First-principles data

At the r2SCAN level, an O atom (bonded to 2 In, 1 Ga and 1 Zn; 3.16 Å from the defect) (the lower in shift of 2 such) at an O vacancy holding one H (charge -1; as H on metal; the missing O was bonded to 1 Ga and 3 Zn; nearest metals Zn at 1.8 Å, Zn at 1.9 Å, Zn at 2.0 Å, Ga at 3.0 Å and In at 3.3 Å) in am-InGaZnO4 (remark: not checked against measurements; a learned potential made the glass; it may ionize in a larger cell; metals trap two of the electrons, and in HSE06 such forms are almost never as stable as charge +1; without the cell's charged background, about 0.2 eV higher per unit of positive charge; with the core hole its sign may differ) shows an initial-state O 1s binding-energy shift (relative to its element's mean in the defect-free film) of -0.54 eV and an initial-state O 1s binding-energy shift (relative to the same atom without the defect) of -0.21 eV.